First-principles data

SiO<sub>2</sub>/4H-SiC stack with (0001) and (000-1) interfaces (model 2), Si atom (bonded to 1 O at 1.63 Å and 3 C at 1.88 to 1.89 Å; 0.7 Å into the 4H-SiC from the interface at the Si face (0001) of 4H-SiC) in a stack
functional: HSE06 ΔSCF
remark: atoms' shifts narrowly missed their lab check; one small model of the interface; the frozen core made Si's shifts 12% too large in test molecules
silicon 2p binding energy minus its average over the interior of the 4H-SiC: 0.64 eV

α-AlF<sub>3</sub> in R-3c, interstitial O (O<sub>i</sub>), dopant-favourable growth limit, μ_O − μ_O(elemental) = -1.1 eV
functional: r2SCAN with HSE06 band edges
remark: a lower state may be missing; an unsure finite-size correction; not checked against measurements
formation energy E<sub>f</sub> of the defect with charge +2 for a Fermi level at the top of the valence band: 2.31 eV

the gas-phase ion-pair formation e⁻ + PhCOOH → C7H5O2⁺ (SMILES [O]C(=O)c1ccccc1) (rearranged) + H⁻ + e⁻, parent molecule: benzoic acid
functional: ωB97M-V//ωB97X-D3(BJ)
remark: not checked against measurements
0 K thermochemical limit for the reaction: 11.23 eV

Hf<sub>0.5</sub>Zr<sub>0.5</sub>O<sub>2</sub>:Mg (Pca2₁, 3.12% cation-site substitution, 1.56% of O sites vacant for charge balance), -1% biaxial strain relative to the polar phase's (111) plane, lowest-energy orientation for this phase, one Zr<sub>16</sub>Hf<sub>15</sub>MgO<sub>63</sub> SQS cell
functional: HSE06 on r2SCAN+rVV10 geometries
remark: not checked against measurements
energy relative to the polar o-phase (Pca2_1) film: 0.0 meV per formula unit

polar orthorhombic (Pca21) Hf0.5Zr0.5O2 with Y on 6.25% of the cation sites and compensating vacancies on 1.56% of the O sites, clamped to the polar phase's (111) plane at +1% biaxial strain, in its own lowest orientation, one quasi-random Hf15Zr15Y2O63 cell
functional: DFT-LDA
remark: not checked against measurements
shortest axis of the pseudocubic unit cell: 5.034 Å
intermediate axis length of the pseudocubic unit cell: 5.063 Å
length of the longest pseudocubic cell edge: 5.223 Å

Al-substituted anatase TiO<sub>2</sub> with 4 Al on the Ti sublattice and 2 vacancies on the O sublattice per 12 f.u., one SQS supercell relaxed to zero stress, P1 symmetry, parent anatase axes, a ≤ b
functional: DFT-LDA
remark: not checked against measurements; an anion lies between two sites, so this means little; includes local shifts around the defects
mean Ti polar displacement along the a axis: 0.001 Å
mean polar off-centring of titanium along the b axis: 0.134 Å
mean polar off-centring of titanium along the c axis: 0.102 Å
ionic dipole moment per unit volume from formal charges: 24.1 μC/cm2

amorphous-phase Ga<sub>2</sub>O<sub>3</sub>, Ga atom (bonded to 4 O; 3.14 Å from the defect) at an O vacancy (charge 0; the missing O was bonded to 3 Ga; nearest metals Ga at 1.5 Å, Ga at 1.7 Å, Ga at 2.0 Å, Ga at 2.8 Å and Ga at 3.1 Å)
functional: r2SCAN meta-GGA
remark: such values missed their lab check; a learned potential made the glass
⁷¹Ga C_Q: 21.7 MHz
EFG asymmetry parameter η: 0.49

Al(111) with subsurface interstitial O, 2.0 O/nm², most stable site at depth ≤ 2.15 Å
functional: rev-vdW-DF2
maximum atomic displacement d<sub>max</sub> in the host: 0.29 Å
energy cost of distorting the host lattice: 0.21 eV

gaseous WClBr3, name: tribromochlorotungsten
functional: ωB97X-D3(BJ)
W–Cl interatomic distance: 2.240 Å
r(W-Br) (center to ligand): 2.380 Å
Br–W–Br angle: 109 °
Br–W–Cl valence angle: 110 °

CH2F2 adsorbed on Si0.5Ge0.5(100)-(2×1), with one H on each dimer atom, coverage 0.82 per nm², intact
functional: r2SCAN+rVV10
remark: one random arrangement of the alloy
distortion energy of the surface on adsorption: 0.00 eV
E<sub>def</sub>(adsorbate): 0.00 eV
interaction energy of adsorbate and substrate frozen in their adsorbed geometries: -0.22 eV
E<sub>ads</sub>,nl (nonlocal dispersion part of the adsorption energy): -0.14 eV
ΔZPE of adsorption: 0.02 eV
highest adsorbate harmonic frequency: 3111 1/cm

non-crystalline Ta<sub>2</sub>O<sub>5</sub> with 4.7 surface OH groups per square nanometer, reaction [C2H3O2]* + Ru(tmm)(CO)3 → [C2H3O2]Ru(tmm)(CO)2* + CO (Ru(tmm)(CO)3 = tricarbonyl(trimethylenemethane)ruthenium) at a full inhibitor layer of acetic acid (bound by AcOH + OH* → C2H3O2* + H2O; 3.9 per nm²), less one molecule per cell,, A = 1.27 nm² per cell
functional: optB88-vdW//r2SCAN+rVV10
remark: not checked against measurements; from a constrained structure, not a true saddle; one patch of a glass that a learned potential made; the slab has a lower form
ΔE<sub>TS</sub> (vs. separated reactants): 0.45 eV
energy barrier with respect to the adsorbed state: 1.83 eV

diamond cubic Si in Fd-3m, Al on Si's site next to interstitial F, charge 0, atom: F with 1 Si at 1.69 Å and 1 Al at 1.79 Å, part of the defect
functional: PBEsol ΔSCF on r2SCAN geometries
remark: such values missed their lab check, which had only other elements; one k-point can split like atoms by about 0.3 eV
F 1s binding energy minus that of interstitial fluorine in charge state +1: -0.59 eV

monoclinic HfO<sub>2</sub>, space group P21/c, doped with ytterbium (18.8% of cation sites) and containing 4.69% compensating oxygen vacancies, zero stress, one Hf<sub>26</sub>Yb<sub>6</sub>O<sub>61</sub> special quasirandom structure (SQS)
functional: r2SCAN meta-GGA
orientationally averaged static dielectric constant, clamped cell: 16.7
minimum principal value of the static relative permittivity tensor at fixed strain: 14.8
intermediate principal value of the clamped static dielectric tensor: 17.2
largest principal static ε<sub>r</sub> at constant strain: 18.1

CH<sub>3</sub>CH<sub>2</sub>CH surface species on ScSi(010) with Sc and Si in the topmost layer (axis lengths c < a < b)
functional: rev-vdW-DF2
remark: this method missed its lab check
formation energy relative to CH<sub>4</sub>(g) and H<sub>2</sub>(g): 2.36 eV

Al2 C1 Ta3 in P4<sub>1</sub>32, geometry optimized at the r²SCAN level
functional: r2SCAN with spin–orbit coupling + Boltzmann transport with a constant mean free path
remark: not checked against measurements
transverse ordinary magnetoresistance Δρ/ρ<sub>0</sub> (three-axis mean, B × mean free path = 100 T·nm): 4.8 %
transverse ordinary magnetoresistance Δρ/ρ<sub>0</sub> (three-axis mean, B × mean free path = 1000 T·nm): 150 %
longitudinal orbital MR (three-axis average, field × mean free path = 100 T nm): 1.7 %
longitudinal orbital MR (three-axis average, field × mean free path = 1000 T nm): 21 %

bare TiN(100), bis(ethylcyclopentadienyl)ruthenium adsorbed on a full inhibitor layer of hexanethiol (bound by HexSH → C6H13S* + ½ H2; 5.6 per nm²), less one molecule per cell,, 1.78 nm² cell
functional: optB88-vdW//r2SCAN+rVV10
remark: not checked against measurements
adsorption energy for molecular (undissociated) adsorption, negative if favourable: -0.89 eV

scission of the Si-N bond of Si(NH<sub>2</sub>)<sub>3</sub>-NH<sub>2</sub> (a Si3N4 model cluster) by NH<sub>2</sub>O⁻ in aqueous solution, microsolvated by 3 extra waters, 1 mol/L etchant, associative route
functional: PBE0-D3(BJ)/SMD//B3LYP-D4
remark: this method missed its lab check
free energy of the product complex with respect to the isolated reactants at 25 °C: -10.4 kJ mol⁻¹

non-crystalline In–Ga–Zn oxide with [In]:[Ga]:[Zn] = 1:4:1, Ga atom (bonded to 4 O; 2.42 Å from the defect) at an O vacancy holding two H (charge +2; as one H on metal and a hydroxyl; the missing O was bonded to 1 In and 2 Ga; nearest metals Ga at 1.6 Å, Ga at 2.0 Å, In at 2.6 Å, Ga at 3.2 Å and Ga at 3.3 Å)
functional: r2SCAN meta-GGA
remark: such values missed their lab check; a learned potential made the glass
⁷¹Ga C_Q: 11.7 MHz
EFG asymmetry parameter η: 0.21

tellurium-doped silicon (Fd-3m) with a substitutional dopant concentration of 9.2×10²⁰ cm⁻³ (1.85 at.%), neutral dopants in a periodic supercell, undoped r2SCAN lattice parameters, without SOC
functional: HSE06 on r2SCAN geometries
remark: not checked against measurements
doping-induced valence band edge shift (aligned at the host cores): -0.098 eV
spectral weight retained by the valence band edge: 97 %
proportion of the VBM wavefunction residing on Te: 3.2 %
CBM shift upon doping, with host-core alignment: -0.206 eV
CBM spectral weight: 83 %
percentage contribution of tellurium to the conduction band minimum (CBM): 8.3 %

the gas-phase dissociative electron attachment e⁻ + InH(NH2) → In(NH2) + H⁻
functional: ωB97M-V//ωB97X-D3(BJ)
remark: not checked against measurements
0 K thermochemical limit for the reaction: 0.33 eV

thermal ALD of CuAl2 on Al-terminated θ-CuAl2(001) from Cu(P(CH3)3)(acac), then AlCl3, then H2, doses: 10 Pa for 2 s then 100 Pa for 10 s then 100 Pa for 10 s, with 5 s purges, acac: acetylacetonate
functional: a mean-field microkinetic model on optB88-vdW//rev-vdW-DF2 (worse than guessing on published processes)
remark: this model missed its lab check; the precursor already loosens a ligand as it lands; the model has no sink for the precursor's carbon, so any that stays limits growth; saturation is unsure, as dense layers rebuild the surface; no growth of CuAl2, with solid Al2O3 favoured; that may be false, as this functional puts deposition too far uphill; not yet steady
net areal density of Al atoms added per cycle at 300 °C: -0.10 atoms/nm²
net areal density of Cu atoms added per cycle at 300 °C: 0.00 atoms/nm²

transition state of the gas-phase reaction MoH2Cp2 + cyclo[OSiH2OSiH2OSiH2] → MoH(OSiH2OSiH2OSiH3)Cp2, singlet path; second reactant: a molecular model of a siloxane ring of three Si; surface modeled: silica
functional: ωB97X-D3(BJ)
Mo-H distance (breaking bond): 2.32 Å
Mayer bond order of the breaking Mo–H bond: 0.24
Si-O distance (breaking bond): 1.75 Å
Mayer bond order of the breaking Si–O bond: 0.74
length of the developing molybdenum–oxygen bond: 2.55 Å
MBO of the forming Mo–O bond: 0.17

gas-phase electron-impact dissociative ionization RuOBr<sub>3</sub> + e⁻ → O⁺ + RuBr<sub>3</sub> + 2e⁻
functional: r2SCAN-D4//ωB97X-D3(BJ)
remark: not checked against measurements
0 K thermochemical limit for the reaction: 18.27 eV

(0001) face of SiC (4H polytype) bearing one OH per uppermost Si atom, surface O atom (bonded to H and Si, and to Hf of the adsorbate; donating an H bond to O; level with the adsorbate-free surface's top heavy atom; one of 3 alike) beside intact adsorbed HfI4, adsorption density 1.02 nm⁻²
functional: HSE06 ΔSCF on r2SCAN+rVV10 geometries
remark: its lab check passed, but had no case like this; an idealized termination
binding energy E<sub>b</sub> of the oxygen 1s level with respect to the vacuum level of the surface without adsorbates (calibrated to one measured line): 537.27 eV